Computed values

We ran HSE06 on tetragonal MgNi2Al in No. 123 and found that its bulk modulus B is 120 GPa.

When tetragonal Fe4PtPd3 in No. 123 is calculated with EAM (force field), the bulk modulus B is 182 GPa.

We ran PET-OMAD-S (machine-learned potential) on Ga5InP4Sb2 in P3m1 and found that its bulk modulus B is 64 GPa.

When TiNiO3 in R3c is calculated with PBEsol (remark: not the ground state), the bulk modulus B is 208 GPa.

We ran r2SCAN on cubic perovskite silver tantalate (on the lattice of KTaO3) and found that its bulk modulus B is 203 GPa.

We ran PET-OMat-S (machine-learned potential) on cubic MnRhCoGe in No. 216 and found that its bulk modulus B is 181 GPa.

When tetragonal LaAg2Ga2 in No. 139 is calculated with PET-OMat-S (machine-learned potential), the bulk modulus B is 71 GPa.

We ran MACE-MPA-0 (machine-learned potential) on tetragonal CoAl2 in No. 139 and found that its bulk modulus B is 156 GPa.

When CsCl-type ScCu is calculated with PET-OMAD-S (machine-learned potential), the bulk modulus B is 90 GPa.

We ran PET-OMat-S (machine-learned potential) on cubic Co2Sn3Pb in No. 224 and found that its bulk modulus B is 78 GPa.

We ran rVV10 on monoclinic As2TeSeBr2 in No. 6 and found that its bulk modulus B is 26 GPa.

We ran PET-OMat-S (machine-learned potential) on Mg2PbSnTe4 in P2/m and found that its bulk modulus B is 42 GPa.

When rhombohedral ScSiO in No. 166 is calculated with SevenNet-0 (machine-learned potential), the bulk modulus B is 118 GPa.

When orthorhombic Mn3FeCo2Ni6 in No. 25 is calculated with MACE-MPA-0 (machine-learned potential), the bulk modulus B is 170 GPa.

When hexagonal TaCuSi in No. 194 is calculated with SevenNet-0 (machine-learned potential), the bulk modulus B is 207 GPa.

When orthorhombic VRuFePt in No. 47 is calculated with MACE-MPA-0 (machine-learned potential), the bulk modulus B is 224 GPa.

We ran PET-OMat-S (machine-learned potential) on orthorhombic Ru5RhAl6 in No. 65 and found that its bulk modulus B is 194 GPa.

When AgCuHgGeSe4 in Aem2 is calculated with PET-OMat-S (machine-learned potential), the bulk modulus B is 49 GPa.

We ran r2SCAN on tetragonal Ta2In3 in No. 83 and found that its bulk modulus B is 126 GPa.

When tetragonal Pt4Si in No. 129 is calculated with MACE-MPA-0 (machine-learned potential), the bulk modulus B is 218 GPa.

When tetragonal ordered Sc0.25Ga0.5Al0.25N in No. 82 is calculated with r2SCAN, the bulk modulus B is 183 GPa.

We ran PBEsol on Pb3Ge3S2Se4 in P-3m1 and found that its bulk modulus B is 61 GPa.

We ran MACE-MPA-0 (machine-learned potential) on trigonal TiMoN2 in No. 164 and found that its bulk modulus B is 360 GPa.

When tetragonal MnPd5Sb in No. 123 is calculated with r2SCAN, the bulk modulus B is 148 GPa.